Crystal & Symmetry & Case & Theory & Remark & Result \\
\hline
Mn$_3$Fe$_9$Co$_4$ & No. 47 & uniaxial strain ε = +1.5% along [001] & DFT-PBE & - & largest Co–ligand distance in the first coordination shell 2.464 Å; average Poisson strain -0.541 % \\
Ru$_4$RhCo$_3$ & No. 25 & -1% biaxial strain parallel to (001) & DFT-PBEsol & - & largest Co–ligand distance in the first coordination shell 2.660 Å; lattice strain Δd/d$_0$ of the (001) planes 0.747 % \\
PdPtCo$_2$O$_4$ & No. 12 & -1.5% biaxial strain parallel to (100) & DFT-PBEsol & - & largest Co–ligand distance in the first coordination shell 1.879 Å; lattice strain Δd/d$_0$ of the (100) planes 0.839 % \\
copper cobalt tin sulfide & No. 42 & - & DFT-PBEsol & - & largest Co–ligand distance in the first coordination shell 2.211 Å \\
Fe$_4$Co & No. 69 & -1% biaxial strain parallel to (001) & DFT-PBEsol & - & largest Co–ligand distance in the first coordination shell 2.419 Å; lattice strain Δd/d$_0$ of the (001) planes 0.719 % \\
YMnCo & No. 74 & +2% biaxial strain parallel to (001) & DFT-PBEsol & - & largest Co–ligand distance in the first coordination shell 3.034 Å; lattice strain Δd/d$_0$ of the (001) planes -2.017 % \\
Mg$_6$CoNi$_2$ & No. 3 & +1% biaxial strain parallel to (001) & DFT-PBEsol & - & largest Co–ligand distance in the first coordination shell 2.672 Å; lattice strain Δd/d$_0$ of the (001) planes -0.856 % \\
MnFeCoNi & No. 25 & - & DFT-PBEsol & - & largest Co–ligand distance in the first coordination shell 2.478 Å \\
Fe3Co5 & Pmm2 & - & DFT-PBEsol & doubtful & largest Co–ligand distance in the first coordination shell 2.453 Å \\
W$_2$CoPtP$_2$ & No. 31 & -1.5% biaxial strain parallel to (001) & DFT-PBE & - & largest Co–ligand distance in the first coordination shell 2.179 Å; lattice strain Δd/d$_0$ of the (001) planes 1.444 % \\
Ru$_3$Ir$_2$Co & No. 12 & -1% biaxial strain parallel to (100) & DFT-PBEsol & - & largest Co–ligand distance in the first coordination shell 2.680 Å; lattice strain Δd/d$_0$ of the (100) planes 0.591 % \\
MnFe$_3$Ni$_3$Co & No. 25 & - & DFT-PBEsol & - & largest Co–ligand distance in the first coordination shell 2.829 Å \\
CoNiPAs & Pmm2 & - & DFT-r2SCAN & - & largest Co–ligand distance in the first coordination shell 2.580 Å \\
CoPdTe$_4$ & No. 10 & -2.4% biaxial strain parallel to (001) & DFT (LDA) & - & largest Co–ligand distance in the first coordination shell 2.502 Å; lattice strain Δd/d$_0$ of the (001) planes 1.865 % \\
Sc$_3$CoBC$_3$ & No. 8 & uniaxial strain ε = +0.75% along [100] & DFT-PBE & - & largest Co–ligand distance in the first coordination shell 2.190 Å; average Poisson strain -0.175 % \\
FeCoNi$_2$ & No. 51 & -0.8% biaxial strain parallel to (001) & DFT-PBEsol & - & largest Co–ligand distance in the first coordination shell 2.482 Å; lattice strain Δd/d$_0$ of the (001) planes 0.574 % \\
Fe$_5$Co$_2$Ni$_3$ & No. 10 & uniaxial strain ε = +2% along [010] & DFT-PBEsol & - & largest Co–ligand distance in the first coordination shell 2.531 Å; average Poisson strain -0.603 % \\
CoNiGeSi & No. 4 & uniaxial strain ε = +3.6% along [010] & DFT-PBE & - & largest Co–ligand distance in the first coordination shell 2.908 Å; average Poisson strain -1.125 % \\
Fe$_3$CoB$_4$ & No. 6 & -0.75% biaxial strain parallel to (001) & DFT-PBE & - & largest Co–ligand distance in the first coordination shell 2.137 Å; lattice strain Δd/d$_0$ of the (001) planes 0.871 % \\
Fe$_2$CoNiB$_4$ & No. 6 & -1% biaxial strain parallel to (100) & DFT-PBEsol & - & largest Co–ligand distance in the first coordination shell 2.145 Å; lattice strain Δd/d$_0$ of the (100) planes 0.891 % \\
Ru$_7$Co & No. 47 & - & DFT-PBE & - & largest Co–ligand distance in the first coordination shell 2.683 Å \\
KCoO$_2$ & No. 67 & +2% biaxial strain parallel to (110) & DFT-PBEsol & - & largest Co–ligand distance in the first coordination shell 1.742 Å; lattice strain Δd/d$_0$ of the (110) planes -0.850 % \\
CoTiNi$_2$Ge$_4$ & No. 6 & (100) in-plane biaxial strain of +3%, no out-of-plane cell relaxation & DFT-PBEsol & doubtful & largest Co–ligand distance in the first coordination shell 3.023 Å \\
CoAg2Cu & P2/m & +1.6% biaxial strain in the (010) plane & DFT-PBEsol & - & largest Co–ligand distance in the first coordination shell 2.757 Å \\